Calculated properties

Ti on Hf's site in a stack of monoclinic HfO₂(010) between TiN(001) electrodes with 7.5 more O per nm², 2.9 Å from the electrode's outer plane at interface 1, at a site bonded to 7 O, 9.4×10¹³ per cm² by LAK (remark: one site in one model; not checked against measurements) → formation energy at the electrode's Fermi level (against hcp Ti and hcp Hf) 1.14 eV
oxygen vacancy in an O-rich Mo(110)/a-Al₂O₃/Mo(110) stack (6.2 additional O per nm²), 3.7 Å from the electrode's outer plane at interface 1, in the amorphous Al2O3, at a site bonded to 3 Al, 8.9×10¹³ per cm² by LAK (remark: one site in one model; includes a wider rearrangement of the stack; not checked against measurements) → formation energy with E_F at the electrode Fermi level, relative to O₂ molecules 7.03 eV, oxygen scavenging energy of this site, with the O ending as an interstitial in the electrode interior (negative = favorable) 6.00 eV, energy change on moving this site's O atom to the closer interface (negative if energetically favorable) 2.37 eV
La occupying one Ti lattice site in an orthorhombic-phase Hf₀.₅Zr₀.₅O₂ stack with TiN(111) top and bottom electrodes and excess O at an areal density of 5.6 nm⁻², in the electrode's outer plane at interface 1, at a site bonded to 3 N + 3 O, 6.3×10¹³ per cm² by PBEsol (remark: one site in one model; not checked against measurements) → E^f(E_F = E_F,electrode) with μ_La from dhcp La and μ_Ti from hcp Ti 2.04 eV
N_i in a supercell of m-ZrO₂(010) between TiN(001) electrode slabs, 2.0 Å from the electrode's outer plane at interface 1, 9.2×10¹³ per cm² by r2SCAN (remark: one site in one model; the defect moves or rebonds away from this site; not checked against measurements) → formation energy with E_F at the electrode Fermi level, relative to N₂ molecules -2.69 eV
O interstitial in an W(110)/amorphous HfO₂/W(110) stack, 1.2 Å from the electrode's outer plane at interface 1, 8.8×10¹³ per cm² by r2SCAN (remark: one site in one model; includes a wider rearrangement of the stack; not checked against measurements) → formation energy with E_F at the electrode Fermi level, relative to O₂ molecules -4.51 eV
Mo(110)/monoclinic HfO₂(010)/Mo(110) heterostructure with 5.6 added O atoms per nm² and Ti replacing one Hf atom, 3.2 Å from the electrode's outer plane at interface 1, in the monoclinic HfO2, at a site bonded to 7 O, 9.4×10¹³ per cm² by HSE06 (remark: one site in one model; a hybrid's energy for a metal is a doubtful reference; not checked against measurements) → formation energy at the electrode's Fermi level (against hcp Ti and hcp Hf) 1.35 eV